First-principles data

DFT-r2SCAN gives Cr3Zn2C (P4132) a transport spin polarisation Pt (negative for minority spin) of -4 %, a minimum plasma frequency over all directions of 1.74 eV, a plasma frequency maximized over polarization directions of 1.74 eV, a ρλ product of 32.5 10⁻¹⁶ Ω m², a ρλ figure of merit along the optimum axis of 32.5 10⁻¹⁶ Ω m² and a resistivity–mean free path product along the least favorable axis of 32.5 10⁻¹⁶ Ω m².
r2SCAN+rVV10 predicts that Li5Al6H2F2 (P-3m1) has a transport spin polarisation Pt (negative for minority spin) of 0.0 %, a square root of the Fermi-surface average of v_F² of 9.77 10⁵ m/s, a ρλ product of 14.9 10⁻¹⁶ Ω m², a ρλ figure of merit along the optimum axis of 10.0 10⁻¹⁶ Ω m², a plasma frequency maximized over polarization directions of 7.32 eV and a plasma frequency spread Δωp (max − min) of 7.24 eV.
r2SCAN+rVV10 gives Tl₅Cs₃ (R3m, No. 160) a transport spin polarisation Pt (negative for minority spin) of 0.0 %, a square root of the Fermi-surface average of v_F² of 2.74 10⁵ m/s, a minimum plasma frequency over all directions of 1.30 eV, a ρλ product of 63.0 10⁻¹⁶ Ω m², a ρλ figure of merit along the optimum axis of 57.0 10⁻¹⁶ Ω m² and a resistivity–mean free path product along the least favorable axis of 79.9 10⁻¹⁶ Ω m².
DFT-r2SCAN predicts that ThCr2Si2-type LuIr2Si2 (I4/mmm) has a transport spin polarisation Pt (negative for minority spin) of 0.0 %.
r2SCAN+rVV10 predicts that LuHf5CoTe2 (Amm2) has a transport spin polarisation Pt (negative for minority spin) of 0.0 %, a square root of the Fermi-surface average of v_F² of 3.95 10⁵ m/s, a minimum plasma frequency over all directions of 1.14 eV, a ρλ product of 18.9 10⁻¹⁶ Ω m², a ρλ figure of merit along the optimum axis of 7.0 10⁻¹⁶ Ω m² and a resistivity–mean free path product along the least favorable axis of 154.3 10⁻¹⁶ Ω m².
DFT-r2SCAN gives LuRuB2 (Pnma) a transport spin polarisation Pt (negative for minority spin) of 0.0 %, a minimum plasma frequency over all directions of 2.00 eV, a plasma frequency maximized over polarization directions of 2.21 eV, a ρλ product of 22.3 10⁻¹⁶ Ω m², a ρλ figure of merit along the optimum axis of 20.2 10⁻¹⁶ Ω m² and a resistivity–mean free path product along the least favorable axis of 24.1 10⁻¹⁶ Ω m².
r2SCAN+rVV10 predicts that Ga₄ZnV₂ (P4/mbm, No. 127) has a transport spin polarisation Pt (negative for minority spin) of 0.0 %, a square root of the Fermi-surface average of v_F² of 2.95 10⁵ m/s, a minimum plasma frequency over all directions of 1.44 eV, a ρλ product of 68.9 10⁻¹⁶ Ω m², a ρλ figure of merit along the optimum axis of 58.3 10⁻¹⁶ Ω m² and a resistivity–mean free path product along the least favorable axis of 75.9 10⁻¹⁶ Ω m².
DFT-r2SCAN predicts that HfH (R3m, No. 160) has a transport spin polarisation Pt (negative for minority spin) of 0.0 %, a minimum plasma frequency over all directions of 1.17 eV, a plasma frequency maximized over polarization directions of 3.72 eV, a ρλ product of 21.6 10⁻¹⁶ Ω m², a ρλ figure of merit along the optimum axis of 15.3 10⁻¹⁶ Ω m² and a resistivity–mean free path product along the least favorable axis of 128.1 10⁻¹⁶ Ω m².
DFT-r2SCAN predicts that Bi₅Ni₃S₂ (P-3m1, No. 164) has a transport spin polarisation Pt (negative for minority spin) of 0.0 %, a minimum plasma frequency over all directions of 2.24 eV, a plasma frequency maximized over polarization directions of 4.44 eV, a ρλ product of 18.3 10⁻¹⁶ Ω m², a ρλ figure of merit along the optimum axis of 14.4 10⁻¹⁶ Ω m² and a resistivity–mean free path product along the least favorable axis of 39.4 10⁻¹⁶ Ω m².
DFT-PBE predicts that MgOsGa2 (P42/mnm) has a transport spin polarisation Pt (negative for minority spin) of 0.0 %.
DFT-PBEsol gives PaRuSn (Pnma) a transport spin polarisation Pt (negative for minority spin) of 0.0 %.
r2SCAN+rVV10 gives Rb2Cd3InAs4 (Cm) a transport spin polarisation Pt (negative for minority spin) of 0.0 %, a square root of the Fermi-surface average of v_F² of 3.56 10⁵ m/s, a minimum plasma frequency over all directions of 1.07 eV, a ρλ product of 55.3 10⁻¹⁶ Ω m², a ρλ figure of merit along the optimum axis of 35.5 10⁻¹⁶ Ω m² and a resistivity–mean free path product along the least favorable axis of 158.9 10⁻¹⁶ Ω m².
DFT-r2SCAN predicts that IrLu₃SiTe₂ (R3m, No. 160) has a transport spin polarisation Pt (negative for minority spin) of 0.0 %, a minimum plasma frequency over all directions of 1.16 eV, a plasma frequency maximized over polarization directions of 3.38 eV, a ρλ product of 27.8 10⁻¹⁶ Ω m², a ρλ figure of merit along the optimum axis of 19.6 10⁻¹⁶ Ω m² and a resistivity–mean free path product along the least favorable axis of 161.3 10⁻¹⁶ Ω m².
r2SCAN+rVV10 predicts that Re2Al (I4/mmm) has a transport spin polarisation Pt (negative for minority spin) of 0.0 %, a square root of the Fermi-surface average of v_F² of 5.33 10⁵ m/s, a minimum plasma frequency over all directions of 4.41 eV, a ρλ product of 11.9 10⁻¹⁶ Ω m², a ρλ figure of merit along the optimum axis of 11.3 10⁻¹⁶ Ω m² and a resistivity–mean free path product along the least favorable axis of 13.6 10⁻¹⁶ Ω m².
r2SCAN+rVV10 gives Ti₅C₃O₂ (R-3m, No. 166) a transport spin polarisation Pt (negative for minority spin) of 0.0 %, a square root of the Fermi-surface average of v_F² of 4.95 10⁵ m/s, a minimum plasma frequency over all directions of 2.26 eV, a ρλ product of 12.5 10⁻¹⁶ Ω m², a ρλ figure of merit along the optimum axis of 9.3 10⁻¹⁶ Ω m² and a resistivity–mean free path product along the least favorable axis of 40.0 10⁻¹⁶ Ω m².
DFT-r2SCAN predicts that Zr₃ScN₄ (Pm-3m, No. 221) has a transport spin polarisation Pt (negative for minority spin) of 0.0 %.
DFT-PBEsol predicts that Bi₂CuAc (P4/nmm, No. 129) has a transport spin polarisation Pt (negative for minority spin) of 0.0 % and an intermediate plasma frequency ωp normalized to the smallest ωp of 2.7.
DFT-r2SCAN gives Ir₃ZrB (Pm-3m, No. 221) a transport spin polarisation Pt (negative for minority spin) of 0.0 %, a minimum plasma frequency over all directions of 0.91 eV, a plasma frequency maximized over polarization directions of 0.91 eV, a ρλ product of 212.9 10⁻¹⁶ Ω m², a ρλ figure of merit along the optimum axis of 212.9 10⁻¹⁶ Ω m² and a resistivity–mean free path product along the least favorable axis of 212.9 10⁻¹⁶ Ω m².
DFT-r2SCAN predicts that rock salt AgO has a transport spin polarisation Pt (negative for minority spin) of 0.0 %, a minimum plasma frequency over all directions of 6.81 eV, a plasma frequency maximized over polarization directions of 6.81 eV, a ρλ product of 6.1 10⁻¹⁶ Ω m², a ρλ figure of merit along the optimum axis of 6.1 10⁻¹⁶ Ω m² and a resistivity–mean free path product along the least favorable axis of 6.1 10⁻¹⁶ Ω m².